Computed values

compound	case	method	remark	result
low-density amorphous InGaZnO₄ (5.24 g/cm³)	In atom (bonded to 5 O at 2.10 to 2.25 Å), quenched structure 1, no defects	LAK on r2SCAN geometries	such values missed their lab check, which had only other elements; a learned potential made the glass	C_Q (e²qQ/h) of ¹¹⁵In 223 MHz
α-cristobalite SiO₂(101) surface with 4.9 single silanols/nm²	etch step (*O)2ZrF2 + HF(g) + H2O(g) → (*O)ZrF3···*OH + H2O(g) (HF adding across the Zr-O back bond, with H2O as the proton's relay; once the site has reacted with 1 HF; Zr in place of the reacting Si atom; the site also has a dative bond to *OH), 1.63 nm² surface cell	r2SCAN+rVV10	a lower adsorbed state, with the proton already passed, may exist	ΔZPE‡ (relative to the adsorbed state) 0.00 eV; ZPE correction to the coadsorption energy of both molecules before reaction 0.16 eV